With ωB97X-D3(BJ), we obtain for the pre-reactive complex for gas-phase ligand exchange between Ga(CH₃)₂F and Al(CH₃)₃ to form Ga(CH₃)₃ and Al(CH₃)₂F (total electron spin 0) a Ga-F bond length (bond that breaks during the reaction) of 1.79 Å, a Ga-F MBO (bond broken on reaction) of 0.92, an Al-C bond length (bond that breaks during the reaction) of 2.17 Å, an Al-C MBO (bond broken on reaction) of 0.56, a Ga-C internuclear distance for the bond formed in going from reactants to products of 2.12 Å and a Ga–C Mayer BO (bond made in the reaction) of 0.57.